| crystal | space group | theory | result |
|---|---|---|---|
| Ti₆Sn₂O | I4/mmm | r2SCAN | states at Fermi level with spin-orbit coupling 0.70 per eV per atom |
| MnCrBr₆ | C2/m | r2SCAN+U+rVV10 | site moments (Mn) 4.15 μB; site moments (Cr) 2.89 μB |
| Ta₂Pd₈Ga | Immm | r2SCAN | electrons per atom (filled shells, Ga 4p) 2.3; band centre from the Fermi level (filled shells, Ga 4p) -3.57 eV |
| Ba6BiSe4 | Cmcm | r2SCAN+rVV10 | formation energy -1.99 eV per atom |
| NbSiAs | P4/nmm | r2SCAN | reflectance (450 nm) 54 %; reflectance (550 nm) 48 %; reflectance (633 nm) 47 %; reflectance (650 nm) 47 % |
| AgIn₆Sn | P1̄ | r2SCAN | electrons per atom (filled shells, Sn 5s) 1.4; band centre from the Fermi level (filled shells, Sn 5s) -7.07 eV; electrons per atom (filled shells, Sn 5p) 2.6; band centre from the Fermi level (filled shells, Sn 5p) -3.19 eV |
| La₃Au₄Zn₇ | C2/m | r2SCAN | plasma frequency 3.38 eV; rms Fermi velocity 4.38 ×10⁵ m/s; resistivity times mean free path 20.5 ×10⁻¹⁶ Ω m²; lowest plasma frequency 2.67 eV; highest plasma frequency 4.27 eV; resistivity times mean free path along best axis 13.8 ×10⁻¹⁶ Ω m² |
| PdPt₆Sn | P4/mmm | r2SCAN | mean Bader charge (Pd) 0.16 e; mean Bader charge (Pt) -0.24 e; mean Bader charge (Sn) 1.30 e |